Computed values

## L12 Zn3Nb
PET-OMAD-S (machine-learned potential) results
formation energy: -0.18 eV/atom

## B2CS (I-42d)
MACE-MPA-0 (machine-learned potential) results
formation energy: -0.11 eV/atom

## NbTaMoC3 (P-3m1)
HSE06 results
formation energy: -0.42 eV/atom

## Ag2Au (Immm)
PBEsol results
formation energy: -0.05 eV/atom

## AuCuEr2 (Fm-3m)
PBEsol results
formation energy: -0.58 eV/atom

## SbInF6 (R-3)
HSE06 results
remark: doubtful: it relaxed to a cell whose proportions differ from the given one's by over 8%
formation energy: -2.44 eV/atom

## MgLa3N (P4/mmm)
WC results
formation energy: -0.62 eV/atom

## Ga3In2BAs6 (Pmm2)
PBEsol results
formation energy: -0.09 eV/atom

## cubic perovskite BaSiO3
optPBE-vdW results
formation energy: -2.71 eV/atom
measured: BaSiO3 (P212121): formation enthalpy = -1597 kJ/mol (298 K)

## ScAsS4 (P-1)
HSE06+D3(BJ) results
formation energy: -1.01 eV/atom

## ordered Ba0.5Ca0.5PAs (P-1)
BEEF-vdW results
formation energy: -0.70 eV/atom

## Pt2ZrS3Se3 (Cm)
HSE06+D3(BJ) results
formation energy: -0.83 eV/atom